According to HSE06, CuAlTe2 in I-42d (-1.6% uniaxial strain along [100]) has an atomic volume of 28 A^3/atom.

At the PET-OMAD-S (machine-learned potential) level, LuBaP2O8 in P-3m1, no. 164 (+2% biaxial strain parallel to (0001)) shows an atomic volume of 16 A^3/atom.

At the AM05 level, Ir6Ge2Si in P-62m, no. 189 (remark: doubtful: it includes the strain energy of another functional's geometry) shows an E_f of -0.1 eV atom⁻¹.

At the rev-vdW-DF2 level, CdMg2I6 in C2/m, no. 12 (at 8 GPa) shows an average electron effective mass of 0.43 mₑ.

According to PET-MAD-S 1.6 (machine-learned potential), Ag2SrSiTe4 in I222, no. 23 (remark: without LO-TO splitting) has a highest Γ-point phonon frequency of 350 1/cm.

According to LDA, Cu3Pt2Ni in P3m1 has a mean density of states in a window of roughly ±0.2 eV centred on EF of 0.902 states/eV per atom, a spin polarization near the Fermi level of -38.67 % and a maximum local spin moment of 0.371 Bohr magnetons.

According to r2SCAN, Pd3Y2In in P4/mmm, no. 123 (remark: doubtful: the k-mesh, or the interpolation on it, may be too coarse) has a cell parameter a of 3.460 Å and a c lattice constant of 10.10 Å.

According to rigid-ion Morse (force field), Al2Zn3O6 in R3m, no. 160 has an atomic volume of 10 A^3/atom.

According to PBEsol, GaLiRb2F6 in Fm-3m, no. 225 has a Poisson's ratio (Voigt–Reuss–Hill average) of 0.319.

According to HSE06, NaHSe in P2_1/m, no. 11 (+0.75% [001]/[010] shear strain) has an avg. NN distance rNN of 1.888 Å, a smallest first-neighbour distance of hydrogen of 1.471 Å and a first-shell H bond distance (max.) of 1.471 Å.

At the LDA level, Ni7V2 in C2/m, no. 12 (remark: doubtful: it includes the strain energy of another functional's geometry) shows an E_f of -0.1 eV atom⁻¹.

According to WC, Zn2InSb2 in I4/mmm (remark: doubtful: it includes the strain energy of another functional's geometry) has an energy difference ΔE with respect to the P-3m1 phase of 46.52 meV/atom.

At the PBEsol level, LaNa2BiS4 in P-1 (-2% uniaxial strain along [001]) shows an atomic volume of 24 A^3/atom.

At the r2SCAN+rVV10 level, Hf4TiMo in Amm2 shows a mean density of states in a window of roughly ±0.2 eV centred on EF of 1.048 states/eV per atom.

At the r2SCAN level, Zn2Sb2O7 in C2/m, no. 12 shows a directional harmonic mean hole mass ⟨1/mh*⟩⁻¹ of 2.725 mₑ.

At the HISS level, Hf3Zr2VN6 in P3m1 (-1% biaxial strain in the (0001) plane) shows a calculated band gap of 0.0 eV.